[HSE] wurtzite AlN in P63mc, Y on Al's site next to a vacancy of Al, net spin 3 μB at charge 0 and 2 μB at charge -1 (remark: the spin is unsure; such values missed their lab check): emission width at 0 K (electron capture at charge 0) = 0.42 eV, emission width at 0 K (hole capture at charge -1) = 0.44 eV
[LAK on r²SCAN geometries] amorphous In-Ga-Zn oxide (In:Ga:Zn = 2:1:3), O atom (neighbours Zn at 1.94 Å (which has 4 O), Zn at 1.99 Å (4 O), In at 2.10 Å (6 O), In at 2.25 Å (5 O); 2.75 Å from the defect) at an O vacancy holding one H (charge -1; as H on metal; the missing O was bonded to 2 In and 1 Zn; nearest metals Zn at 1.8 Å, In at 2.1 Å, In at 2.3 Å, In at 3.3 Å and In at 3.4 Å) (remark: such values missed their lab check; a learned potential made the glass; metals trap two of the electrons, and in HSE06 such forms are almost never as stable as charge +1; includes a lasting rearrangement of the glass): quadrupole coupling C_Q of ¹⁷O = -2.10 MHz, field-gradient asymmetry η = 0.45
[r²SCAN ΔSCF] hexagonal BN, H_i-H_i complex, at the measured lattice, charge 0, atom: N with 3 B at 1.45 Å, 2.4 Å from the defect (remark: such values missed their lab check): core-level N 1s binding-energy shift (relative to the perfect crystal) = -0.05 eV, initial-state part of the N 1s shift (relative to the perfect crystal) = -0.03 eV, final-state (screening) part of the N 1s shift (relative to the perfect crystal) = -0.02 eV
[r²SCAN+rVV10] B-doped wurtzite Al0.75Sc0.25N with B on 8.33% of cation sites, (0001) film, +2% epitaxial strain, one Al32Sc12B4N48 SQS supercell, single-domain state (remark: not checked against measurements): piezoelectric constant e33 = 2.86 C/m², piezoelectric constant e31 = -0.53 C/m², piezoelectric constant e15 = -0.12 C/m², piezoelectric constant e31,f of a clamped film = -2.23 C/m²
[optB88-vdW//rev-vdW-DF2] the reaction CH3CH2CHC* → CH3CHCHC* + H* on Co/Si-terminated CoSi(100) (remark: not checked against measurements): reaction energy (each species adsorbed separately) = 0.14 eV
[LAK on r²SCAN geometries] non-crystalline In–Ga–Zn oxide with [In]:[Ga]:[Zn] = 4:1:1, O atom (bonded to 3 In; 2.81 Å from the defect) at an O vacancy (charge 0; the missing O was bonded to 3 In; nearest metals In at 1.5 Å, In at 1.9 Å, In at 2.9 Å, In at 3.5 Å and In at 3.7 Å) (remark: such values missed their lab check; a learned potential made the glass; the structure isn't a minimum in HSE06): quadrupole coupling C_Q of ¹⁷O = 5.18 MHz
[LAK on r²SCAN geometries] non-crystalline In–Ga–Zn oxide with [In]:[Ga]:[Zn] = 5:1:6, In atom (bonded to 6 O; to 5 O without the defect; 3.46 Å from the defect) at interstitial H (charge -1; as a hydroxyl; nearest metals Zn at 2.4 Å, Zn at 2.5 Å, Zn at 2.5 Å, Ga at 2.7 Å and In at 2.8 Å) (remark: such values missed their lab check, which had only other elements; a learned potential made the glass; it may ionize in a larger cell; metals trap two of the electrons, and in HSE06 such forms are almost never as stable as charge +1; includes a lasting rearrangement of the glass): quadrupole coupling C_Q of ¹¹⁵In = 259 MHz
[binary-encounter-Bethe (BEB) theory on Hartree-Fock orbitals with an ωB97M-V threshold] gaseous HfF(NMe2)2, name: bis(dimethylamido)fluorohafnium (remark: not checked against measurements; Hartree-Fock's electronic state may differ from DFT's): peak total electron-impact ionization cross section = 20.4 Å², electron energy at the peak of the ionization cross section = 78 eV